Simulation summary

r²SCAN run on CrPd2Ag (space group P4/mmm, No. 123) finished: bare conduction-electron plasma energy E_p = 4.78 eV, minimum unscreened ħω_p over polarizations = 4.47 eV, −ε′/ε″ (633 nm) = 0.50, fraction of incident sunlight absorbed by an opaque specimen = 36 %, T_vis of a 10 nm film = 33 %, hyperbolic window width = 0.00 eV
r²SCAN run on Mg2(BO3)F (space group Pnma, No. 62) finished: electron effective mass along b = 0.38 mₑ, effective electron mass in the c direction = 0.53 mₑ, electron mass parallel to the a-axis = 0.56 mₑ
r²SCAN run on LaMgAg2 (space group Amm2, No. 38) finished: lightness in the CIE L*a*b* color space = 81, a* value = 1, colour coordinate b* = 7, C*_ab = 7
r2SCAN+rVV10 run on Y6MoSb2 (space group P-62m, No. 189) finished: modulus of the antimony nuclear quadrupole coupling e²Qq/h = 6.59 MHz, highest NQR transition frequency for Sb = 1.98 MHz
r²SCAN run on MgMoRh6 (space group P4/mmm, No. 123) finished: bare conduction-electron plasma energy E_p = 5.23 eV, minimum unscreened ħω_p over polarizations = 5.07 eV, lowest plasmon energy ħω_pl = 9.88 eV, −ε′/ε″ (633 nm) = 0.38, fraction of incident sunlight absorbed by an opaque specimen = 27 %, T_vis of a 10 nm film = 8 %
r²SCAN run on RuAsTe (space group P21/c) finished: C46 = -21.4 GPa
r2SCAN+rVV10 run on Y6Sn2SbSe3 (space group C2/m, No. 12) finished: antimony 5s occupation number per atom = 1.5, E_F-referenced center of mass of the occupied Sb 5s partial DOS = -9.79 eV, antimony 5p occupation number per atom = 3.9, E_F-referenced center of mass of the occupied Sb 5p partial DOS = -2.80 eV, selenium 4p occupation number per atom = 4.7, E_F-referenced center of mass of the occupied Se 4p partial DOS = -4.68 eV
r2SCAN+U run on ScVO3 (space group Pnma, No. 62) finished: bulk/shear modulus ratio = 2.46, longitudinal speed of sound = 8.21 km/s, S-wave velocity V_S = 4.22 km/s, v_m = 4.72 km/s, θ_D = 646 K, minimum lattice thermal conductivity κ_min = 2.0 W m⁻¹ K⁻¹
r²SCAN run on Sr3YIrO6 (space group R-3c, No. 167) finished: V_zz(O) = 8.36 ×10²¹ V/m², quadrupole asymmetry parameter for oxygen = 0.15, modulus of the oxygen nuclear quadrupole coupling e²Qq/h = 5.17 MHz, highest NQR transition frequency for O = 1.54 MHz
r²SCAN run on TaVW2 (space group Fm-3m, No. 225) finished: lightness in the CIE L*a*b* color space = 79, a* value = 0.00, colour coordinate b* = 0.00, C*_ab = 0.00
r²SCAN run on MgAg4Zn2 (space group I4/mmm, No. 139) finished: (ρλ)_max (worst transport axis) = 10.7 ×10⁻¹⁶ Ω m²
r²SCAN run on La3PtAg2 (space group Cmmm, No. 65) finished: volume-normalised absorption cross-section of a small spherical particle in water over 400–700 nm = 25 μm²/μm³, volume-normalised absorption cross-section of a small spherical particle in water over 700–1350 nm = 8.1 μm²/μm³
r2SCAN shifted to the HSE06 gap run on Tl2PtU3O12 (space group R-3m, No. 166) finished: energy at which direct absorption first reaches 1 per micrometre = 3.51 eV, theoretical excess of the optical onset over the energy gap = 0.53 eV, energy at which direct absorption first reaches 10 per micrometre = 3.69 eV, linear absorption coefficient (direct transitions, 589 nm) = 0.00 per μm, theoretical maximum power conversion efficiency of a 0.5 μm thick solar cell from direct absorption = 1.7 %
r²SCAN run on Cu5Al (space group Amm2, No. 38) finished: copper 3d occupation number per atom = 9.8, E_F-referenced center of mass of the occupied Cu 3d partial DOS = -3.28 eV, aluminum 3p occupation number per atom = 2.8, E_F-referenced center of mass of the occupied Al 3p partial DOS = -4.32 eV
r²SCAN run on La3Ag2N (space group Cmmm) finished: C11 = 132 GPa, C12 = 48.1 GPa, C13 = 42.0 GPa, C22 = 115 GPa, C23 = 53.4 GPa, C33 = 90.2 GPa
r²SCAN run on Y4ZrRh3 (space group I4/mcm) finished: average Bader volume of Y = 16.8 Å³, average Bader volume of Zr = 17.9 Å³, average Bader volume of Rh = 31.4 Å³